{"compound": "Y₂CuB₄O₁₀", "space_group": "P2₁/c, #14", "method": "r²SCAN", "u_rms(Y) along a at 298 K [Å]": 0.064, "rms displacement of Y along the b axis at 298 K [Å]": 0.058, "rms thermal displacement of Y atoms parallel to c at 298 K [Å]": 0.055, "u_rms(Cu) along a at 298 K [Å]": 0.059, "rms displacement of Cu along the b axis at 298 K [Å]": 0.083, "rms thermal displacement of Cu atoms parallel to c at 298 K [Å]": 0.058}